beta-Ga2O3 (C2/m), N on O's site next to interstitial Li, charge +1, spin 1/2, on the O site with 3 Ga at a mean 1.87 Å, about C1 symmetry, nucleus: Ga with 4 O at 1.82 to 1.88 Å, 3.41 Å from the atom with the most spin
functional: r2SCAN on HSE06 geometries
remark: the isotropic part lacks core polarization; in a test radical the isotropic part was over 25% off the all-electron value
Fermi contact term for ⁶⁹Ga: -7.99 MHz
anisotropic part (A∥ − a_iso)/2 of the ⁶⁹Ga hyperfine interaction: 0.42 MHz

I transfer from adsorbed CH3I to the Ni/Si-terminated NiSi(010) surface (unit cell with b < a < c) to give CH3* and I*
functional: harmonic transition-state theory on r2SCAN+rVV10//rev-vdW-DF2
remark: the same calculation in rev-vdW-DF2 missed its lab check on barriers
log10 of the forward rate constant in s⁻¹ at 200 °C: 5.0
log10 of the forward rate constant in s⁻¹ at 300 °C: 6.3
log10 of the forward rate constant in s⁻¹ at 400 °C: 7.2
log10 of the reverse rate constant in s⁻¹ at 300 °C, per site at unit coverages: -11.4
reactive sticking coefficient at 300 °C (log10): -2.8